Calculated properties

Crystal & Case & Method & Remark & Energy change on moving the solute from a substitutional site in bulk Mo to the segregation site [eV] \\
\hline
Zn at a Σ = 5 (001) twist boundary in bcc Mo & replacing Mo at the most compressed boundary site, coverage of one solute atom per 0.99 nm² & r2SCAN & this method missed its lab check & -0.39 \\
Ta at the coincidence interface of Mo(110) with TiN(001) & substituting for Mo 3.2 Å from the interface plane, one solute atom per 0.84 nm², matched at 12:10 surface cells, rotated by 26.2°, TiN strained by -1.9% and -4.1% & r2SCAN & not checked against measurements; an idealized interface, with no sites tried inside the TiN & 0.09 \\